Simulation summary

amorphous InGaZnO4 of low density (5.24 g/cm³), Zn atom (bonded to 4 O at 1.93 to 2.09 Å), defect-free, quenched sample 5 by HSE06 on r²SCAN geometries (remark: such values missed their lab check; a learned potential made the glass) => QCC C_Q for Zn-67 -23.9 MHz
amorphous In-Zn oxide (In:Zn = 1:3), Zn atom (bonded to 4 O; 3.85 Å from the defect) at interstitial H (charge -1; as a hydroxyl; nearest metals Zn at 2.3 Å, Zn at 2.3 Å, Zn at 2.4 Å, Zn at 2.5 Å and Zn at 2.7 Å) by HSE06 on r²SCAN geometries (remark: such values missed their lab check; a learned potential made the glass; it may ionize in a larger cell; metals trap two of the electrons, and in HSE06 such forms are almost never as stable as charge +1; includes a lasting rearrangement of the glass) => QCC C_Q for Zn-67 18.6 MHz
amorphous 1:1:2 indium-gallium-zinc oxide, Zn atom (neighbours O at 2.00, 2.07, 2.09 and 2.15 Å; H at 1.66 Å; nearest metal Zn at 2.85 Å; 1.66 Å from the defect) at interstitial H (charge -1; as H on metal; nearest metals Zn at 1.7 Å, Zn at 1.7 Å, Ga at 2.5 Å, Zn at 3.0 Å and Ga at 3.2 Å) by DFT-r2SCAN (remark: such values missed their lab check; a learned potential made the glass; usually not the lowest form at this charge) => QCC C_Q for Zn-67 25.6 MHz, asymmetry parameter η of the electric field gradient tensor 0.35